Computed values

formula, functional, shortest bond from adsorbate C to surface Mo [Å]
atomic C on Mo(110), rev-vdW-DF2, 1.99